r2SCAN+rVV10 gives a nanosheet of Mn2Ga2Se5 (double layer, interlayer rotation 180°, Se over a subsurface Se site) a workfunction of 4.07 eV.
LDA gives a sheet of Ni3GeTe2 (two layers, parallel, Te over Te) a workfunction of 4.49 eV.
HSE06+D3(BJ) gives a nanosheet of InSb2Se (parallel-stacked bilayer, Sb on top of Se) (remark: doubtful) a workfunction of 5.35 eV.
rev-vdW-DF2 gives a nanosheet of HfBiTe (bilayer, one layer rotated by 180°, Te directly above Bi) (remark: doubtful) a workfunction of 4.77 eV.
EV93 predicts that a nanosheet of cobalt monoselenide (bilayer, one layer rotated by 180°, Se directly above Co) has a workfunction of 3.95 eV.
rev-vdW-DF2 predicts that a nanosheet of Ta2CSeTe (parallel-stacked bilayer, Te on top of Ta) (remark: doubtful) has a workfunction of 5.21 eV.
r2SCAN+rVV10 gives a nanosheet of tantalum(IV) selenide (bilayer, parallel stacking, Se above subsurface Se) a workfunction of 4.81 eV.
LDA gives a nanosheet of Ge2SeTe (untwisted bilayer, Se over deeper-lying Ge) (remark: doubtful) a workfunction of 3.90 eV.